DFT results

[HSE06+D3(BJ)] Al4Te3SeAt4 in P1, triclinic: hole mass (harmonic mean over directions) = 0.466 m_e, energy of mixing from AlSeAt and AlTeAt in the C2/m structure = 5.191 meV/atom